{"compound": "LaMgBePN4", "space_group": "P1, no. 1", "system": "site: La2", "method": "PBEsol, at the ground state's structure", "estimated depth of the Ce³⁺ 5d level below the conduction band edge [eV]": 0.30}
{"compound": "Li3SrCaPN4", "space_group": "P21", "method": "r²SCAN+U, at the ground state's structure", "estimated depth of the Ce³⁺ 5d level below the conduction band edge [eV]": 0.87}
{"compound": "Sr2Ca(BO3)2", "space_group": "C2/m, no. 12", "method": "PBEsol, at the ground state's structure", "estimated depth of the Ce³⁺ 5d level below the conduction band edge [eV]": 0.76}
{"compound": "Li10BaLa4Al4SiO20", "space_group": "Cm, no. 8", "method": "PBEsol, at the ground state's structure", "estimated depth of the Ce³⁺ 5d level below the conduction band edge [eV]": 0.90}
{"compound": "K2NiF4-type Ca2SiO4", "space_group": "I4/mmm, no. 139", "method": "PBEsol, at the ground state's structure", "estimated depth of the Ce³⁺ 5d level below the conduction band edge [eV]": 0.46}
{"compound": "YOF", "space_group": "P21/c", "method": "r²SCAN+U, at the ground state's structure", "estimated depth of the Ce³⁺ 5d level below the conduction band edge [eV]": 0.74}
{"compound": "Y2(SO4)3", "space_group": "R-3c", "method": "PBEsol, at the ground state's structure", "estimated depth of the Ce³⁺ 5d level below the conduction band edge [eV]": 1.41}
{"compound": "Ba2Hf3O8", "space_group": "C2/m", "method": "r²SCAN+U, at the ground state's structure", "estimated depth of the Ce³⁺ 5d level below the conduction band edge [eV]": 0.45}
{"compound": "Gd8Lu4Al17Si3O45N3", "space_group": "P1, no. 1", "method": "r²SCAN+U, at the ground state's structure", "estimated depth of the Ce³⁺ 5d level below the conduction band edge [eV]": 0.39}
{"compound": "BaSrSiO4", "space_group": "P21/c, no. 14", "method": "r²SCAN+U, at the ground state's structure", "estimated depth of the Ce³⁺ 5d level below the conduction band edge [eV]": 1.66}
{"compound": "BaLuGaO2Se2", "space_group": "Pnma, no. 62", "method": "r²SCAN+U, at the ground state's structure", "estimated depth of the Ce³⁺ 5d level below the conduction band edge [eV]": 0.65}